Within DD-RSH-CAM, the V_{S} defect in chalcopyrite AgGaS2 is found to have a transition level above valence band (+2/0) of 1.19 eV, a transition level below conduction band (+2/0) of 1.60 eV, a transition level above valence band (0/-1) of 2.25 eV, a transition level below conduction band (0/-1) of 0.54 eV, a transition level above valence band (-1/-2) of 2.71 eV and a transition level below conduction band (-1/-2) of 0.09 eV.
Al migration by the interstitial mechanism in CaF2 (space group Fm-3m) (fluorite-type, charge +1) was studied in r²SCAN, where its migration barrier (in all three dimensions) equals 1.12 eV.
The (100) surface of FeTa2O6 (space group P42/mnm) (ending in 2 O over O) was studied in r²SCAN+U, where its tensile surface stress averaged over directions equals -1.2 N/m.
Within r²SCAN+rVV10, the (10-10) surface of Sr3Te2Se (space group P-3m1) (ending in Sr (out of SrTe) over Te (out of SrTe) and SrSe) is found to have a surface energy of 0.91 J/m².
A (101)-oriented surface of tetragonal AgInS2 (terminated by Ag over S, from the bulk band edges) was studied in HSE06, where its ionization energy equals 6.26 eV.
A (110)-oriented surface of MgMo2O5 (space group Cmcm, #63) (terminated by 2 O over O) was studied in r²SCAN+U, where its moment within spheres of topmost atoms (Mo) equals 1.03 μB.
Within r²SCAN with HSE06 band edges, the Zn_{Sc} defect in KSc2F7 (space group Cmmm, #65) (remark: further charges may be stable) is found to have a unpaired electrons (charge 0) of 1 and a unpaired electrons (charge -1) of 0.00.
Within r²SCAN+rVV10, the (010) surface of C2H2AgClN2S2 (space group P212121) (ending in H (out of NH) over Cl, S, AgC, N (out of NH) and C) is found to have a tensile surface stress averaged over directions of -0.1 N/m.